- hydroxylated m-ZrO2(-111) slab with 4.5 bridge-bonded OH per nm² of surface, surface O atom (bonded to 2 Zr, and to Zr of the adsorbate; 0.4 Å below the adsorbate-free surface's top heavy atom) beside the adsorbed product of the step O-H* + O-Zr(NMe2)3* → (O)2Zr(NMe2)2* + HNMe2 (earlier: Zr(NMe2)4 binds at O-H and loses NMe2 as HNMe2), surface concentration Γ = 0.75 nm⁻²: r2SCAN+rVV10 (remark: the product may have lower forms) shortest O-Zr bond distance 2.05 Å, d_max(O–Zr) 2.18 Å, O–Zr bond length to the adsorbate 2.04 Å